Simulation summary

ruthenium metal in P63/mmc, no. 194, ordered alloy with In substituting for 1 of 16 Ru atoms, charge-neutral Ru15In cell with P-6m2 symmetry, under [0001] uniaxial tensile stress, remaining stresses zero
functional: DFT (r2SCAN)
remark: run without spin, though a magnetic state lies lower at the highest stress
tensile stress (true) at 15% extension: 29.7 GPa
tensile stress (true) at 17.5% extension: 28.5 GPa